[HSE06] monoclinic Zr₄Mo₄SiGe₃ (space group Pm): computed band gap = 0.00 eV